Calculated properties

compound  symmetry  method  result
hexagonal Dy2Zn17  P63/mmc  r²SCAN  unscreened plasma frequency 4.04 eV; rms Fermi velocity ⟨v_F²⟩^(1/2) 6.49 ×10⁵ m/s; product of resistivity and mean free path 21.1 ×10⁻¹⁶ Ω m²; smallest intraband plasma frequency 3.96 eV; largest principal value of ωp 4.19 eV; ρ × λ (best axis) 19.9 ×10⁻¹⁶ Ω m²
tetragonal SSe4Sr5  I4/mmm  r²SCAN+rVV10  me* (DOS) 0.92 m_0; effective density of states for electrons at T = 300 K 2.2e+19 cm^-3; energy separation between the two lowest conduction bands 0.06 eV; hole effective mass 0.85 m_0; effective hole mass for density of states calculations 1.6 m_0; effective density of states in the valence band at 300 K 4.9e+19 cm^-3
tetragonal Cd2Cl2F5Rb3  I4/mmm  r²SCAN  me* (DOS) 0.49 m_0; effective density of states for electrons at T = 300 K 8.5e+18 cm^-3; energy separation between the two lowest conduction bands 1.25 eV; hole effective mass 4.1 m_0; effective hole mass for density of states calculations 7.1 m_0; effective density of states in the valence band at 300 K 4.8e+20 cm^-3
KCeCr2O8  P-3m1  r²SCAN+U  effective mass of conduction electrons within the a–b plane 2.2 m_0; electron effective mass me* along the c direction 24 m_0